## CaCu2P4 [I4/mmm]
a learned potential, which relaxed it where DFT didn't results
volume from machine-learning force field relaxation without DFT refinement: 17.85 Å3/atom
formation energy after relaxation with a machine-learned potential only: -0.307 eV per atom
energy above hull after MLIP-only relaxation: 180 meV/atom

## Yb2CdPb [P4/mmm]
BEEF-vdW results
magnetic moment: 0.00 Bohr magnetons per atom

## Bi2Se3 [C2/m]
r²SCAN+rVV10 results
magnetic moment: 0.00 Bohr magnetons per atom

## CsCl-type HoHg
r2SCAN results
volumetric mass density: 12.26 g/cm^3
E_hull (compound itself excluded from the hull): -52 meV/atom
electronic DOS g(EF): 0.65 per eV per atom